Simulation summary

Within r²SCAN+rVV10, diamond(100)-(2×1) with one H per dimer atom, HCl coverage 2.0 nm⁻² (1.01 nm² supercell) (remark: a rebuilt layer, which a real surface needn't reach; from a provisional projection) is found to have a mean H-Cl ICOHP for added H bonded to 1 Cl of -7.68 eV and a mean hydrogen–chlorine bond order (ICOBI) for added hydrogen bound to 1 Cl of 0.87.